DFT results

- La2V2B3 (C2/m, #12), in the La2V2C3 lattice: vdW-DF average DOS within approximately ±0.2 eV of the Fermi level 0.664 states/eV per atom